With r2SCAN, we obtain for the Σ37 (43-70)[0001] symmetric tilt grain boundary in hcp Ru (remark: this method missed its lab check; may depend on the cell's size) an EGB of 1.404 J m-2 and an area-normalised excess volume of 0.12 Å.
Calculations on the asymmetric 34.3° tilt grain boundary about [110], (-6 6 5)/(1 -1 -3) in bcc Mo with PBEsol (remark: not checked against measurements) yield an EGB of 2.15 J m-2.
Calculations on Σ3 (331)/(5 5 11)[1-10] asymmetric tilt grain boundary in fcc Ir with RPBE (remark: the same calculation in r2SCAN missed its lab check) yield an EGB of 0.768 J m-2.
With RPBE, we obtain for the twin boundary on the (211) plane of β-Sn (remark: the same calculation in r2SCAN missed its lab check; a lower structure may exist; may depend on the cell's size; sensitive to the k-points) an EGB of 0.079 J m-2.
With r2SCAN, we obtain for the asymmetric 27.8° grain boundary (2 -8 7)/(-10 4 1) (Σ13) in CsCl-type NiAl (remark: not checked against measurements) an EGB of 1.36 J m-2.
With PBEsol, we obtain for the Σ5 (210)[001] symmetric tilt grain boundary in diamond-cubic Ge (remark: not checked against measurements) an EGB of 0.299 J m-2.
With r2SCAN, we obtain for the Σ31 (651)[-111] symmetric tilt grain boundary in bcc Ta (remark: this method missed its lab check; may depend on the cell's size) an EGB of 1.077 J m-2 and an area-normalised excess volume of 0.08 Å.
With RPBE, we obtain for the Σ29 (423)[11-2] symmetric tilt grain boundary in rock-salt TiN (remark: not checked against measurements) an EGB of 2.130 J m-2.
Calculations on the (201)[010] symmetric tilt grain boundary in θ-CuAl2 with r2SCAN (remark: not checked against measurements; may include another fault beside the boundary) yield an EGB of 0.226 J m-2 and an area-normalised excess volume of -0.03 Å.
With PBEsol, we obtain for the (21-32) twin boundary in WC-type TaN (remark: not checked against measurements) an EGB of 3.460 J m-2.
Calculations on Σ3 (22-1)/(001)[1-10] asymmetric tilt grain boundary in fcc Cu with r2SCAN (remark: this method missed its lab check) yield an EGB of 0.639 J m-2 and an excess volume normalized by grain boundary area of 0.16 Å.
Calculations on the Σ3 (441)/(225)[1-10] asymmetric tilt grain boundary in fcc Ag with r2SCAN (remark: this method missed its lab check) yield an EGB of 0.212 J m-2 and an area-normalised excess volume of 0.13 Å.
Calculations on the Σ35 (513)[11-2] symmetric tilt grain boundary in rock-salt HfN with PBEsol (remark: not checked against measurements) yield an EGB of 2.244 J m-2.
With RPBE, we obtain for the (22-43) twin boundary in WC-type MoP (remark: not checked against measurements) an EGB of 1.739 J m-2.
Calculations on the Σ11 (113)[1-10] symmetric tilt grain boundary in CsCl-type RuAl with r2SCAN (remark: not checked against measurements) yield an EGB of 1.764 J m-2 and an area-normalised excess volume of 0.31 Å.
With RPBE, we obtain for the Σ11 (113)[1-10] symmetric tilt grain boundary in rock-salt TaC (remark: not checked against measurements) an EGB of 1.752 J m-2.